First-principles data

compound  symmetry  system  functional  remark  isotropic ¹⁰⁷Ag hf constant [MHz]  ¹⁰⁷Ag dipolar hyperfine coupling T (A∥ = a_iso + 2T) [MHz]
m-hafnia  -  substitutional Ag on the Hf site (Ag_Hf), charge +2, spin 1/2, about C1 symmetry, nucleus: Ag with 6 O at 1.95 to 2.10 Å, part of the defect, 2.84 Å from the atom with the most spin  DD-PBE0 on HSE06 geometries  transition-metal guests' couplings missed their lab check  3.44  0.21
tetragonal SrTiO3  I4/mcm  Ag on Ti's site, charge -2, spin 1/2, about Ci symmetry, nucleus: Ag with 6 O at 2.07 to 2.24 Å, part of the defect and with the most spin  HSE06  transition-metal guests' couplings missed their lab check; some of the distortion may be the host's own; the orbital term is left out, and may be large  89.9  -34.4